{"compound": "trigonal K₂SiH₆(112̄0)", "space_group": "P3̄m1", "system": "10.6 Å film", "method": "PBEsol+D3(BJ)", "ionization potential [eV]": 3.71}
{"compound": "orthorhombic Cd₂OS(110)", "space_group": "Cmc2₁", "system": "7.0 Å film", "method": "r²SCAN", "remark": "doubtful: the cells may differ in a second way, such as a distortion that only some of them made, so their differences needn't come from the stated change", "ionization potential [eV]": 6.19}